First-principles data

With DFT (LDA), we obtain for ZnS (wurtzite), Mg content 16.7% of cation sites (unstressed, one Zn₄₀Mg₈S₄₈ SQS, +P to −P along the lowest unconstrained path located, 48 f.u. switched) (remark: not checked against measurements) a switching barrier of 80.2 meV per formula unit. Calculations on a Cl adatom on Mo(211) with RPBE (remark: the same calculation in r2SCAN+rVV10 missed its lab check on barriers) yield a hopping diffusion barrier in the easiest direction of 0.381 eV and a hopping diffusion barrier in the second easiest direction of 0.748 eV. Calculations on a free-standing 0.67 nm thick (100) film of NbP [I41md] (4 atomic layers, with 2.6 H atoms/nm² adsorbed in an ordered layer on the top face, 300 K, current along [001]) with RPBE on rescaled r2SCAN geometries (remark: not checked against measurements) yield a ballistic conductance per width of 2.60 G₀/nm, a ballistic conductance per cross-sectional area of 0.299 ×10¹⁵ S/m², a ratio to the bulk's ballistic conductance per area of 11.3, a ratio to the bulk's conductivity (at the same constant relaxation time) of 11.0 and a ratio to the clean film's ballistic conductance (along the same crystal direction) of 1.09. With r2SCAN+rVV10//rev-vdW-DF2, we obtain for the reaction 1/2 [ScCl3]2(g) + 4 SiH4(g) → ScSi(s) + 3 SiH3Cl(g) + 7/2 H2(g) (remark: this method missed its lab check, putting depositions too far uphill) an electronic reaction energy of 1.26 eV, a reaction free energy with each gas at 1 bar (200 °C) of 0.17 eV, a reaction free energy with each gas at 1 bar (300 °C) of -0.04 eV and a reaction free energy with each gas at 1 bar (400 °C) of -0.25 eV. With ωB97X-D3(BJ), we obtain for the gas-phase formation of GeH₃OC(CH₃)(O) and H₂ from GeH₄ and CH₃C(O)OH by protonolysis a Ge-O distance (new bond in the first product) of 1.83 Å, a Ge-O Mayer bond order (new bond in the first product) of 0.91, a Hirshfeld charge on the Ge in the first product of 0.39 e, a H-H distance (new bond in the second product) of 0.76 Å and a H-H Mayer bond order (new bond in the second product) of 1.00. Calculations on the band of the antisymmetric Si-O stretch of O bonded to Ru and two Si (one mode per cell) at the reacting site after the step O-Ru(C5H5)* + H2O → O-Ru(OH)* + CpH (earlier: RuCp2 binds at O-H and loses Cp as CpH) on (101)-oriented alpha-cristobalite SiO₂ with 4.9 Q3 Si-OH surface sites per nm² (1.6 nm² supercell) with DFT-PBEsol (remark: such values missed their lab check in r2SCAN+rVV10; the product may have lower forms) yield a harmonic wavenumber of 995 cm-1. With DFT-HSE06, we obtain for La on Hf's site near the interface of monoclinic HfO2(001) on amorphous SiO2 (0.9 Å into the monoclinic HfO2 from interface 2, at a site bonded to 7 O) (remark: one site in one model; involves a charge at which the stack's own anions bond to each other; this method missed its lab check) an effective correlation energy U (charge 0) of -0.05 eV. Calculations on a free-standing 1.58 nm diameter [110] nanowire of TiN [Fm-3m] (62 atoms per repeat, as Ti31N31) with PBEsol on rescaled r2SCAN geometries (remark: this method missed its lab check on elements' work functions) yield a work function of 4.10 eV. With DFT-HSE06, we obtain for wurtzite ZnO co-doped with Na (16.7% of cation sites) and B (16.7% of cation sites) (0 GPa, Zn₃₂Na₈B₈O₄₈ quasirandom supercell, single configuration, one polar domain) (remark: not checked against measurements) a piezoelectric constant e33 of 1.15 C/m², a piezoelectric constant e31 of -0.17 C/m², a piezoelectric constant e15 of -0.27 C/m² and a piezoelectric constant e31,f of a clamped film of -0.63 C/m². Calculations on one impact of a neutral 25 eV Kr atom on (100) surface of silicon, initially bare with p(2×2) buckled dimers, after addition of 10.2 chlorine atoms per square nanometer (incidence normal to the surface, impact site 0.1 Å from the uppermost Si atom, passing 1.85 Å from Cl sitting 1.0 Å above the top and 0.10 Å from Si sitting at the top, target at 0 K) with RPBE on r2SCAN geometries (remark: not checked against measurements; a longer run might end differently; one trajectory, not a mean) yield a lasting energy change (of the relaxed slab and whatever left it, at rest, over the untouched slab and the free projectile) of 3.17 eV. Calculations on a single F atom inserted into amorphous Ti₄₂Si₈N₅₀ (in one cell, at the most stable site, with nearby atoms Si 1.69, Ti 2.29, N 2.55 Å away, without zero-point energy) with PBEsol on rescaled r2SCAN geometries (remark: not checked against measurements; a most stable site has a host atom moved to another place, and a lower one may have been missed; a learned potential made the glass) yield a solution energy at the most stable site (per atom, from F2 gas) of -4.38 eV. Calculations on a Ru atom (in a molecule with no bond to the surface; bonded to 10 C) of intact adsorbed (2,4-dimethylpentadienyl)(ethylcyclopentadienyl)ruthenium on β-Si₃N₄ (0001) facet functionalized with NH₂ at 6.0/nm² and NH at 6.0/nm² (at a coverage of 0.67/nm²) with HSE06 ΔSCF on r2SCAN+rVV10 geometries (remark: not checked against measurements; less sure for a transition metal in a compound) yield a core-level Ru 3d5/2 binding-energy shift (relative to Ru bonded to 10 C in gaseous Ru(EtCp)(dmpd)) of -0.59 eV. With r2SCAN+rVV10, we obtain for the ligand transfer F* + GaCl3 → Cl* + GaFCl2, which hands Cl to a top Hf atom (originally bonded to 5 F and 1 O) on amorphous HfO2 with 6.7 F per nm² (1.19 nm² cell) (remark: not checked against measurements; one patch of a glass that a learned potential made; the surface is metastable, as it has a lower form) an adsorption energy before reaction (negative if bound) of -1.64 eV, a reaction energy (from the separated reactants to the separated products) of 0.60 eV, a reaction energy (from the separated reactants to the adsorbed products, before desorption) of -1.19 eV and a desorption energy of the gaseous product of 1.78 eV. With DFT-r2SCAN, we obtain for a suspended (110)-oriented film, 1.82 nm in thickness, of titanium disilicide [No. 63] (32 atomic layers, symmetric Si termination, as-cut d12 = 0.40 Å to the subsurface Si layer) a relaxed interlayer spacing (layers 1 and 2 from the top) of 0.299 Å, a relaxed interlayer spacing (layers 2 and 3 from the top) of 0.779 Å and a relaxed interlayer spacing (layers 3 and 4 from the top) of 0.491 Å. With rev-vdW-DF2, we obtain for Cu(CH3CH(CH3)NC(CH3)NC(CH3)CH3) adsorbed on Al/Cu-terminated θ-CuAl2(101) a shortest bond from adsorbate Cu to surface Al of 2.42 Å, a shortest bond from adsorbate Cu to surface Cu of 2.58 Å, a shortest bond from adsorbate C to surface Al of 2.07 Å, a shortest bond from adsorbate N to surface Al of 1.94 Å, a longest C-C bond length within the adsorbate of 1.54 Å and a longest C-N bond length within the adsorbate of 1.50 Å. Calculations on gaseous BBr2SiBrF2 with ωB97X-D3(BJ) yield a dipole moment of 1.41 D.